At the SevenNet-0 (machine-learned potential) level, neutral antimony on the cobalt site in half-Heusler CoZrSb (24-atom cell, μi = μi(pure element)) shows a ΔEf of 2.9 eV.